Simulation summary

With DFT (PBEsol), we obtain for LaRh4Ge2 in P4_2/mnm an E_form of -0.70 eV per atom.

Calculations on a neutral S vacancy (next to 2 Pt and 1 Ta) in TaPt2S2Se4 in Cm (27-atom cell, from the pure elements) with r2SCAN meta-GGA (remark: doubtful: it includes the strain energy of another functional's geometry) yield a formation energy E_f of 1.79 eV.

Calculations on the neutral point defect V_Se (site 2 of 6) in ordered CdS0.25Se0.75 in Pm (32-site supercell) with HSE06 hybrid DFT yield a calculated largest gap near EF of 1.829 eV and a calculated E_LUMO − E_HOMO of 1.829 eV.

With HSE06 hybrid DFT, we obtain for the (100) surface of Sr2Ca2Bi2S in I4/mmm (5.2 Å film) an ionization potential of 3.66 eV.

With TASK, we obtain for the (100) face of SrCl4 in P-1 (15.3 Å slab) a calculated band gap of 3.05 eV.

With PET-OMat-S (machine-learned potential), we obtain for the (311) face of L12 NbRh3 (3.5 Å slab) a surface formation energy of 2.63 J m-2.

Calculations on the point defect W_Au (next to 9 Au and 3 Sn) in ζ′-Au5Sn (sublattice concentration 1/20) with optB88-vdW yield a density of states within about 0.4 eV of the Fermi energy of 0.386 states/eV per atom.

With r2SCAN meta-GGA, we obtain for Cu2Sn in P4/nmm (remark: doubtful) a density of states within about 0.4 eV of the Fermi energy of 0.305 states/eV per atom.

Calculations on a neutral Ti-on-Sc antisite in ScTiMn4 in F-43m (24-atom cell) with r2SCAN meta-GGA (remark: doubtful) yield an average outward displacement of the defect's nearest neighbors of -0.019 Å and a largest displacement magnitude among host-lattice atoms of 0.021 Å.

With r2SCAN meta-GGA, we obtain for Sc3Mn2IrGe3 in Amm2 a lattice parameter along the a axis of 3.983 Å, a lattice parameter b of 11.68 Å, a c of 6.591 Å, a mass density of 7.093 g/cm³, an average nearest-neighbour interatomic distance of 2.634 Å and a mean Ge–neighbor distance (9 nearest neighbors) of 2.709 Å.

Calculations on BiSbGa2O6 in Cm with MACE-MPA-0 (machine-learned potential) yield a mean atomic volume of 13.8 Å³ per atom.

Calculations on BaMgAu2Zn in I-4m2 with r2SCAN+SOC (remark: doubtful: it includes the strain energy of another functional's geometry) yield an E_form of -0.61 eV per atom.

Calculations on L12 FePd3 with BLYP yield a density of states within about 0.4 eV of the Fermi energy of 1.062 states/eV per atom, a spin polarisation near the Fermi level of -56.67 % and a largest on-site spin moment of 3.147 μB. In experiments on it, the ordered moment is 2.7 μB (Cu3Au type, for Fe).

Calculations on GaBN2 in Amm2 with PET-OMat-S (machine-learned potential) (remark: doubtful: it includes the strain energy of another functional's geometry) yield an E_form of -0.56 eV per atom.

Calculations on Sb substituting for Mg (site 3 of 3) in Mg3Cd2Zn3S8 in Pm (1 in 6) with DFT (PBEsol) (remark: doubtful) yield a cell spin magnetic moment of 0.333 μB and a largest on-site spin moment of 0.089 μB.

With r2SCAN+rVV10, we obtain for the (010) face of HfNbNiSi2 in C2/m (7.6 Å slab) a density of states within about 0.2 eV of the Fermi energy of 0.629 states/eV per atom.